Computed values

GeSi<sub>5</sub> in C2/m
functional: PET-OMAD-S (machine-learned potential)
average volume per atom: 20.4 Å³/atom